r²SCAN+rVV10 predicts that AuTa2Se6 (C2/m, #12) has a ρ × λ (worst axis) of 284 ×10⁻¹⁶ Ω m².

r2SCAN meta-GGA predicts that Sc5Ag4Si6 (Immm, #71) has a ρ × λ (worst axis) of 36.6 ×10⁻¹⁶ Ω m² and a transport spin polarization of -5 %.